In2Al2As3N (P3m1) was studied in GGA-PBEsol (remark: doubtful: the cell and its end members may not have kept one structure), where its mixing energy relative to InAlN2 and InAlAs2 in the P3m1 structure equals 173.8 meV/atom.